Computed values

Sn2PbSiO8 (Cmm2) / r2SCAN / mean atomic volume 11.3 A^3/atom
ZnNiCoZr (F-43m, no. 216) / LDA / density of states within about 0.2 eV of the Fermi energy 0.838 states/eV per atom / average band velocity magnitude at E_F 3.173 10⁵ m/s
Pb2Sn2Se2TeS (Cm), -1.6% uniaxial strain along [010] / HSE06 (remark: doubtful: the cells may differ in a second way, such as a distortion that only some of them made, so their differences needn't come from the stated change) / calculated VBM–CBM gap 0.48 eV
WF5 (C2/c), +2.4% biaxial strain in the (001) plane / r2SCAN+rVV10 / mean atomic volume 13.8 A^3/atom
AlInO2 (I4mm), -2% uniaxial strain along [110] / LDA / calculated VBM–CBM gap 2.37 eV
Ga2AlN3 (I-4m2), +1.6% uniaxial strain along [110] / PBEsol (remark: without LO-TO splitting) / maximum zone-center phonon frequency (no LO-TO splitting) 725 cm⁻¹
Ga4CuAu (P4/mmm, no. 123) / PBEsol / density of states within about 0.2 eV of the Fermi energy 0.297 states/eV per atom / Drude plasma energy ħω_p averaged over directions 7.268 eV / free-carrier plasma energy in the ab plane 7.522 eV / free-carrier plasma energy in the c direction 6.731 eV / direction-averaged ρλ 10.72 10⁻¹⁶ Ω m² / (ρλ)_ab 10.20 10⁻¹⁶ Ω m²
Nb3Ta4 (P6/mmm, no. 191), -1.2% biaxial strain in the (0001) plane / HSE06 / lowest optical-branch frequency at the BZ center (negative for an imaginary mode) 85.75 cm⁻¹
CuRu2 (I4/mmm, no. 139) / PBEsol / ρ_ph(300 K) in the ab plane 5.729 micro-ohm cm / e-ph resistivity at 300 K (I ∥ c) 10.56 micro-ohm cm / electron-phonon coupling strength λ 0.279 / average distance an electron travels between collisions at 300 K 11.01 nm
ZnO2 (Pa-3), -1.5% biaxial strain in the (001) plane / PBEsol / E(ε) − E(0) 3.680 meV/atom / ⟨σ_∥⟩ (tension positive) -4.217 GPa
Al2In3PSb4 (R3m, no. 160), +2% biaxial strain in the (0001) plane / PET-OMat-S (machine-learned potential) (remark: without LO-TO splitting) / maximum zone-center phonon frequency (no LO-TO splitting) 399 cm⁻¹
CuIr3 (Pmmm, no. 47) / r2SCAN (remark: without LO-TO splitting) / maximum zone-center phonon frequency (no LO-TO splitting) 226 cm⁻¹